* TiSi2O6 glass, one CO2 molecule, at one cell's bottleneck, in a ring of 7 Si and 7 O atoms, centred 1.74 Å from the nearest atom of the undisturbed glass, closest contact C to O 2.56 Å: transition-state theory on r²SCAN+rVV10 (remark: not checked against measurements; a learned potential made the glass; for the intact gas, which may also react with the glass; uncertain by an order of magnitude or more; a real film may be far more permeable) base-10 logarithm of the gas permeability of that cell in mol/(m·s·Pa) at 200 °C in the dilute limit -25.4, base-10 logarithm of the gas permeability of that cell in mol/(m·s·Pa) at 400 °C in the dilute limit -22.6, base-10 logarithm of the gas permeability of that cell in mol/(m·s·Pa) at 900 °C in the dilute limit -19.6
* amorphous SnO2, one Ne atom, at one cell's bottleneck, in a ring of 4 Sn and 4 O atoms, centred 0.65 Å from the nearest atom of the undisturbed glass, closest contact Ne to O 2.18 Å: transition-state theory on r²SCAN+rVV10 (remark: not checked against measurements; a learned potential made the glass; bonds of the glass change; uncertain by an order of magnitude or more; a real film may be far more permeable) base-10 logarithm of the gas permeability of that cell in mol/(m·s·Pa) at 25 °C in the dilute limit -67.8, base-10 logarithm of the gas permeability of that cell in mol/(m·s·Pa) at 200 °C in the dilute limit -48.0, base-10 logarithm of the gas permeability of that cell in mol/(m·s·Pa) at 400 °C in the dilute limit -37.9
* Zr2Al2O7 glass, one H2 molecule: transition-state theory on rev-vdW-DF2 on r²SCAN+rVV10 geometries (remark: not checked against measurements; a learned potential made the glass; for the intact gas, which may also react with the glass; uncertain by an order of magnitude or more; a real film may be far more permeable; in some cells one of the path's saddles is unconfirmed, so the barrier may be too low, or a lower path may be missing, or the gas reacts beyond the saddle, or the gas only turns or shifts at the saddle) log10 P (P in mol m⁻¹ s⁻¹ Pa⁻¹, dilute gas, 25 °C, median of 5 cells) -55.9, log10 P (P in mol m⁻¹ s⁻¹ Pa⁻¹, dilute gas, 200 °C, median of 5 cells) -40.3, log10 P (P in mol m⁻¹ s⁻¹ Pa⁻¹, dilute gas, 400 °C, median of 5 cells) -32.4
* Na2Si2O5 glass, one H2O molecule: transition-state theory on r²SCAN+rVV10 (remark: not checked against measurements; a learned potential made the glass; may hold only below about 10^-8 Pa; for the intact gas, which may also react with the glass; uncertain by an order of magnitude or more; a real film may be far more permeable; in some cells one of the path's saddles is unconfirmed, so the barrier may be too low, or a lower path may be missing) log10 P (P in mol m⁻¹ s⁻¹ Pa⁻¹, dilute gas, 25 °C, median of 5 cells) -19.3
* glassy SiO_x at x = 1.5 (Si44O66 structural model), one N2 molecule, at one cell's bottleneck, in a ring of 8 Si and 6 O atoms, centred 2.07 Å from the nearest atom of the undisturbed glass, closest contact N to O 2.44 Å: transition-state theory on r²SCAN+rVV10 (remark: not checked against measurements; the glass is a bond-switching model; the top is approximate, as no saddle converged; uncertain by an order of magnitude or more; a real film may be far more permeable) base-10 logarithm of the gas permeability of that cell in mol/(m·s·Pa) at 25 °C in the dilute limit -39.2, base-10 logarithm of the gas permeability of that cell in mol/(m·s·Pa) at 200 °C in the dilute limit -30.4, base-10 logarithm of the gas permeability of that cell in mol/(m·s·Pa) at 400 °C in the dilute limit -25.9, base-10 logarithm of the gas permeability of that cell in mol/(m·s·Pa) at 900 °C in the dilute limit -21.3
* amorphous Y2Si2O7, one H2 molecule: transition-state theory on PBE0-D3(BJ) on r²SCAN+rVV10 geometries (remark: not checked against measurements; a learned potential made the glass; uncertain by an order of magnitude or more; a real film may be far more permeable; in some cells a lower path may be missing) log10 P (P in mol m⁻¹ s⁻¹ Pa⁻¹, dilute gas, 25 °C, median of 5 cells) -37.4, log10 P (P in mol m⁻¹ s⁻¹ Pa⁻¹, dilute gas, 200 °C, median of 5 cells) -28.7, log10 P (P in mol m⁻¹ s⁻¹ Pa⁻¹, dilute gas, 400 °C, median of 5 cells) -24.1, log10 P (P in mol m⁻¹ s⁻¹ Pa⁻¹, dilute gas, 900 °C, median of 5 cells) -19.4
* GeSe glass, one H2O molecule: transition-state theory on PBE0-D3(BJ) on r²SCAN+rVV10 geometries (remark: not checked against measurements; a learned potential made the glass; may hold only below about 10^4 Pa; uncertain by an order of magnitude or more; a real film may be far more permeable; in some cells a lower path may be missing, or what the saddle joins is unconfirmed, or the barrier is only a lower bound for its path) log10 P (P in mol m⁻¹ s⁻¹ Pa⁻¹, dilute gas, 25 °C, median of 5 cells) -28.4
* CaMgSi2O6 glass, one triplet O2 molecule, at one cell's bottleneck, in a ring of 2 Ca, 1 Mg, 4 Si and 7 O atoms, centred 2.2 Å from the nearest atom of the undisturbed glass, closest contact O to O 2.40 Å: transition-state theory on r²SCAN+rVV10 (remark: not checked against measurements; a learned potential made the glass; bonds of the glass change; the search can miss sites where the gas takes an electron or reacts; uncertain by an order of magnitude or more; a real film may be far more permeable) base-10 logarithm of the gas permeability of that cell in mol/(m·s·Pa) at 25 °C in the dilute limit -37.3, base-10 logarithm of the gas permeability of that cell in mol/(m·s·Pa) at 200 °C in the dilute limit -29.2, base-10 logarithm of the gas permeability of that cell in mol/(m·s·Pa) at 400 °C in the dilute limit -25.1, base-10 logarithm of the gas permeability of that cell in mol/(m·s·Pa) at 900 °C in the dilute limit -20.8
* Hf2Si2O5N2 glass, one N2 molecule: transition-state theory on PBE0-D3(BJ) on r²SCAN+rVV10 geometries (remark: not checked against measurements; a learned potential made the glass; for the intact gas, which may also react with the glass; uncertain by an order of magnitude or more; a real film may be far more permeable; in some cells the barrier is only a lower bound for its path, or the gas is partly an ion, which semilocal DFT favours) log10 P (P in mol m⁻¹ s⁻¹ Pa⁻¹, dilute gas, 25 °C, median of 5 cells) -67.0, log10 P (P in mol m⁻¹ s⁻¹ Pa⁻¹, dilute gas, 200 °C, median of 5 cells) -48.0, log10 P (P in mol m⁻¹ s⁻¹ Pa⁻¹, dilute gas, 400 °C, median of 5 cells) -38.4, log10 P (P in mol m⁻¹ s⁻¹ Pa⁻¹, dilute gas, 900 °C, median of 5 cells) -28.6
* GeS2 glass, one Xe atom: transition-state theory on PBE0-D3(BJ) on r²SCAN+rVV10 geometries (remark: not checked against measurements; a learned potential made the glass; uncertain by an order of magnitude or more; a real film may be far more permeable; in some cells the barrier is only a lower bound for its path, or the top is approximate, as no saddle converged) log10 P (P in mol m⁻¹ s⁻¹ Pa⁻¹, dilute gas, 25 °C, median of 5 cells) -26.1, log10 P (P in mol m⁻¹ s⁻¹ Pa⁻¹, dilute gas, 200 °C, median of 5 cells) -21.7, log10 P (P in mol m⁻¹ s⁻¹ Pa⁻¹, dilute gas, 400 °C, median of 5 cells) -19.5
* ZrSiO4 glass, one H2 molecule: transition-state theory on rev-vdW-DF2 on r²SCAN+rVV10 geometries (remark: not checked against measurements; a learned potential made the glass; uncertain by an order of magnitude or more; a real film may be far more permeable) log10 P (P in mol m⁻¹ s⁻¹ Pa⁻¹, dilute gas, 25 °C, median of 5 cells) -32.1, log10 P (P in mol m⁻¹ s⁻¹ Pa⁻¹, dilute gas, 200 °C, median of 5 cells) -25.2, log10 P (P in mol m⁻¹ s⁻¹ Pa⁻¹, dilute gas, 400 °C, median of 5 cells) -21.6, log10 P (P in mol m⁻¹ s⁻¹ Pa⁻¹, dilute gas, 900 °C, median of 5 cells) -18.0
* GeO2 glass, one triplet O2 molecule, at one cell's bottleneck, in a ring of 11 Ge and 11 O atoms, centred 1.84 Å from the nearest atom of the undisturbed glass, closest contact O to O 2.43 Å: transition-state theory on r²SCAN+rVV10 (remark: not checked against measurements; a learned potential made the glass; the search can miss sites where the gas takes an electron or reacts; the barrier is only a lower bound for its path; uncertain by an order of magnitude or more; a real film may be far more permeable) base-10 logarithm of the gas permeability of that cell in mol/(m·s·Pa) at 25 °C in the dilute limit -32.3, base-10 logarithm of the gas permeability of that cell in mol/(m·s·Pa) at 200 °C in the dilute limit -25.9, base-10 logarithm of the gas permeability of that cell in mol/(m·s·Pa) at 400 °C in the dilute limit -22.5
* organosilicate glass (SiCOH) with 25% of the bridging O atoms replaced by CH2 (Si32C16O48H32 supercell), one HF molecule, at one cell's bottleneck, in a ring of 11 Si, 5 C and 6 O atoms, centred 1.52 Å from the nearest atom of the undisturbed glass, closest contact F to H 2.17 Å: transition-state theory on r²SCAN+rVV10 (remark: not checked against measurements; the glass is a bond-switching model; may hold only below about 10^2 Pa; uncertain by an order of magnitude or more; a real film may be far more permeable) base-10 logarithm of the gas permeability of that cell in mol/(m·s·Pa) at 25 °C in the dilute limit -11.7
* a-SiOCN containing 11 at.% H (Si40O40N18C10H14 cell), one He atom, at one cell's bottleneck, in a ring of 8 Si, 2 C, 1 N and 5 O atoms, centred 2.14 Å from the nearest atom of the undisturbed glass, closest contact He to H 2.19 Å: transition-state theory on r²SCAN+rVV10 (remark: not checked against measurements; the glass is a bond-switching model; uncertain by an order of magnitude or more; a real film may be far more permeable) base-10 logarithm of the gas permeability of that cell in mol/(m·s·Pa) at 25 °C in the dilute limit -18.2, base-10 logarithm of the gas permeability of that cell in mol/(m·s·Pa) at 200 °C in the dilute limit -16.2, base-10 logarithm of the gas permeability of that cell in mol/(m·s·Pa) at 400 °C in the dilute limit -15.2
* amorphous InGaZnO4, one Ar atom: transition-state theory on r²SCAN+rVV10 (remark: not checked against measurements; a learned potential made the glass; uncertain by an order of magnitude or more; a real film may be far more permeable; in some cells the gas only turns or shifts at the saddle, or the barrier is only a lower bound for its path, or a lower path may be missing, or the top is approximate, as no saddle converged, or one of the path's saddles is unconfirmed, so the barrier may be too low) log10 P (P in mol m⁻¹ s⁻¹ Pa⁻¹, dilute gas, 25 °C, median of 5 cells) -84.1, log10 P (P in mol m⁻¹ s⁻¹ Pa⁻¹, dilute gas, 200 °C, median of 5 cells) -58.3, log10 P (P in mol m⁻¹ s⁻¹ Pa⁻¹, dilute gas, 400 °C, median of 5 cells) -45.2